Computed values

- α-cristobalite SiO2(101) with 4.9 single silanols per nm², reaction O-SiH3* + tBuOH → O-SiH2(OtBu)* + H2 (co-reactant's ligand exchange; following O-H* + SiH3(NiPr2) → O-SiH3* + HNiPr2; the grafted Si is bonded to one O of the surface), 1.63 nm² cell: r2SCAN+rVV10 (remark: not checked against measurements) binding energy of the reactant to the surface (negative if bound) -0.98 eV, ΔE from infinitely separated reactants to infinitely separated products -1.41 eV, ΔE (separated reactants → adsorbed products, before desorption) -1.45 eV, E_des of the gas-phase product 0.04 eV
- H-covered Si(111), reaction GeCl4(g) + H* → GeCl3* + HCl(g) (exchange with a surface group; the two bonds swap partners) at a surface Si atom, 1.15 nm² cell: r2SCAN+rVV10 (remark: not checked against measurements) E_ads of the unreacted molecule (negative = bound) -0.27 eV, reaction energy after desorption of the gaseous product, relative to the separated reactants -0.13 eV, reaction energy ΔE, separated reactants → adsorbed products (before desorption) -0.36 eV, desorption energy of the gas-phase product 0.23 eV